Calculated properties

At the r²SCAN+rVV10 level, (dimethylamino)trimethylsilane adsorbed on dried non-crystalline SiO₂ featuring exposed, strained Si sites and free OH groups at an areal density of 1.4 nm⁻² (1.45 nm² cell) (remark: one patch of a glass that a learned potential made; the slab has a lower form) shows a change in the cell's dipole moment on adsorption (positive if its positive end points outward) of 0.99 e Å, a zero-point correction to the adsorption energy of 0.13 eV and a harmonic entropy of adsorption (250 °C, 1 bar) of -225 J/(mol K).